compound  symmetry  functional  reflectance dip wavelength [nm]  reflectance at the dip [%]
orthorhombic Sc3IrCu intermetallic  Cmcm, #63  DFT (r2SCAN)  410  33
monoclinic YMg3Ni2 intermetallic  C2/m, #12  DFT (r2SCAN)  480  54